Calculated properties

cubic vanadium silicide V3Si in Fm-3m was studied in r²SCAN-L, where its DOS within ~0.4 eV of EF equals 1.045 states/eV per atom.
Within DFT-r2SCAN, Sn2Ge11Si3 in Pm is found to have a ΔEf of 0.05 eV per atom.
The (110) surface of MgRh2In in Fm-3m (8.9 Å film) was studied in DFT-r2SCAN (remark: doubtful), where its DOS within ~0.2 eV of EF equals 0.511 states/eV per atom.
Within DFT-HSE06, monoclinic intermetallic Zr3Pd2Zn7 in C2/m is found to have a DOS within ~0.4 eV of EF of 0.679 states/eV per atom.